Simulation summary

Task: estimate the r²SCAN+rVV10 result for the reaction O-H* + O-Al(NMe2)2* → (O)2Al(NMe2)* + HNMe2 (later ligand exchange; following O-H* + Al(NMe2)3 → O-Al(NMe2)2* + HNMe2; the grafted Al is bonded to one O and one OH of the surface) on hydroxylated α-Al2O3(0001), with 15.3 bridging OH per nm² (1.37 nm² cell) (remark: so low a frequency is only rough).
Answer: lower limit for the imaginary reaction-coordinate frequency of the activated complex 88 cm-1